Computed values

Q: What does GGA-PBEsol give for Mo₃Cr₁₃ (No. 38)?
A: The near-Fermi-level density of states (DOS, window half-width ≈ 0.4 eV) is 0.842 states/eV per atom.

Task: estimate the GGA-PBEsol result for Ta4CoRu7Al4 (P-43m).
Answer: mean atomic volume 14.2 Å3/atom

Task: estimate the HSE result for Sc₄PAsSb₂ (No. 10).
Answer: near-Fermi-level density of states (DOS, window half-width ≈ 0.4 eV) 0.138 states/eV per atom

Q: What does SevenNet-0 (machine-learned potential) give for the (001) surface of Fe2Pt4Pd3 (C2/m) (15.4 Å film)?
A: The γ_surf is 1.40 J m-2.

Q: What does TM give for the neutral Ti vacancy (next to 7 Rh and 1 Ti) in Ti₄Rh₃ (No. 148) (28-atom supercell, Rh-rich conditions) (remark: doubtful: it includes the strain energy of another functional's geometry)?
A: The E_f is 1.21 eV.

Task: estimate the r²SCAN result for Au₅Cu₂ (1 0 0) (No. 15) (thickness t = 12.6 Å).
Answer: average nearest-neighbor distance 2.714 Å, slab thickness d between the centres of the outermost atoms 11.58 Å and closest atom–atom distance 2.691 Å

Task: estimate the rVV10 result for a substitutional Ge impurity at the Sn site in Mo₃SnS₆Se₂ (No. 156) (on 1 of 4 sublattice sites) (remark: doubtful: the average over energy may be far from the value at the Fermi level itself, and can even change the other way).
Answer: near-Fermi-level density of states (DOS, window half-width ≈ 0.4 eV) 0.115 states/eV per atom

Q: What does HSE give for a neutral S-on-Se antisite (site 1 of 3) in GaPSSe3 (P1) (36-atom cell)?
A: The calculated maximum gap around the Fermi energy is 2.736 eV and the calculated highest occupied to lowest unoccupied eigenvalue gap is 2.736 eV.

Q: What does r2SCAN+rVV10 give for CaPb₂O₂Cl₂ (No. 12)?
A: The calculated Eg (direct) is 2.926 eV.

Q: What does optB88-vdW give for a substitutional Pt impurity at the Ir site in half-Heusler TaIrGe (on 1 of 8 sublattice sites) (remark: doubtful: it includes the strain energy of another functional's geometry)?
A: The energy of substitution is 1.11 eV.

Task: estimate the PET-OMAD-S (machine-learned potential) result for a substitutional Sc impurity at the Ti site (14-fold site) in Ti₁₀Sn₇ (No. 162) (on 1 of 20 sublattice sites).
Answer: energy of substitution -0.04 eV

Q: What does HSE give for TiRu₆Si₅ (0 1 0) (No. 65) (thickness t = 6.2 Å)?
A: The near-Fermi-level density of states (DOS, window half-width ≈ 0.2 eV) is 0.348 states/eV per atom.

Task: estimate the r²SCAN result for a substitutional As impurity at the Ge site in CaPtGeSi₂ (No. 107) (on 1 of 9 sublattice sites).
Answer: lattice parameter a 4.288 Å, lattice parameter c 9.994 Å, ⟨dNN⟩ (dopant site, 5-fold coordination) 2.604 Å and change in cell volume per atom 0.168 %

Q: What does GGA-PBEsol give for a film, in (110) orientation, of Ta₈Rh (with a thickness of about 14 Å)?
A: The lattice parameter a is 3.305 Å, the lattice constant b is 13.65 Å, the average nearest-neighbor distance is 2.758 Å and the thickness d from the bottommost to the topmost atom is 11.26 Å.

Task: estimate the BEEF-vdW result for Cd substituting for Mo (10-fold site) in MoAl4 (Cm) (1 in 6).
Answer: near-Fermi-level density of states (DOS, window half-width ≈ 0.4 eV) 0.311 states/eV per atom

Q: What does r2SCAN+D3(BJ) give for the (001) surface of BaTiS4 (C2/c) (5.6 Å film)?
A: The calculated band gap is 1.82 eV.

Task: estimate the r²SCAN result for Cs₂NiH₄ (1 0 0) (No. 139) (thickness t = 6.1 Å).
Answer: γ_surf 0.19 J m-2

Q: What does r2SCAN+D3(BJ) give for a substitutional Lu impurity at the Sr site in SrBi₂O₄ (No. 12) (on 1 of 4 sublattice sites)?
A: The lattice parameter a is 19.25 Å, the lattice constant b is 4.253 Å, the lattice parameter c is 6.228 Å, the ⟨dNN⟩ (dopant site, 7-fold coordination) is 2.425 Å and the change in cell volume per atom is 0.230 %.

Q: What does GGA-PBEsol give for a substitutional Pt impurity at the Pd site (4-fold site) in Y₂Pd₃AgAl₄ (No. 21) (on 1 of 9 sublattice sites)?
A: The near-Fermi-level density of states (DOS, window half-width ≈ 0.4 eV) is 0.605 states/eV per atom.

Q: What does GGA-PBEsol give for UFe₄Al₈ (No. 12)?
A: The lattice parameter a is 9.920 Å, the lattice constant b is 8.601 Å and the lattice parameter c is 4.941 Å.

Q: What does WC give for the (101) surface of La4AgAl (P4/mmm) (10.9 Å film)?
A: The near-Fermi-level density of states (DOS, window half-width ≈ 0.2 eV) is 1.247 states/eV per atom.

Q: What does LDA give for a neutral Be antisite on the W site in C14 Be₂W (No. 194) (36-atom supercell)?
A: The near-Fermi-level density of states (DOS, window half-width ≈ 0.4 eV) is 0.276 states/eV per atom.

Task: estimate the r2SCAN+SOC result for a substitutional Ga impurity at the Au site in V₄AuC₃ (No. 194) (x_Ga = 16.7%).
Answer: near-Fermi-level density of states (DOS, window half-width ≈ 0.4 eV) 0.575 states/eV per atom

Q: What does MGGAC give for TaPd (1 1 0) (No. 129) (thickness t = 11.6 Å)?
A: The calculated band gap is 0.00 eV.